First-principles data

With r²SCAN, we obtain for La5RuSn3 (space group P63/mcm) an unscreened Drude plasma energy of 1.68 eV, a lowest principal unscreened plasma frequency of 1.31 eV, an energy of the lowest plasmon mode of 12.36 eV, an opaque-surface solar absorptance α_sol of 48 %, a visible light transmission (VLT) through a 10 nm film of 27 % and a hyperbolic spectral bandwidth Δ(ħω) of 0.00 eV.

Calculations on Ca2Mg3Cd (space group P6_3/mmc) with r²SCAN yield an interband contribution to ε2 at 0.5 eV of 67, an interband contribution to ε2 at 0.75 eV of 62, an interband contribution to ε2 at 1 eV of 47, an interband contribution to ε2 at 1.25 eV of 30, an interband contribution to ε2 at 1.5 eV of 23 and an interband contribution to ε2 at 2 eV of 8.3.

With r2SCAN shifted to the HSE06 gap, we obtain for RaNiH6 (space group R-3m) a direct optical absorption onset E_onset at 1 μm⁻¹ of 3.60 eV, a computed absorption threshold measured from the band-gap energy of 0.17 eV, a direct optical absorption onset E_onset at 10 μm⁻¹ of 3.76 eV, a direct absorption coefficient at 589 nm of 0.00 per μm and an ideal solar cell efficiency for a 0.5 μm thick absorber with direct absorption only of 0.8 %.

Calculations on Zr6NiGa2 (space group P-62m) with r²SCAN yield a normalized volume derivative of the magnetic moment, (V/M)(dM/dV) of 6.58 and a bulk modulus of 113 GPa.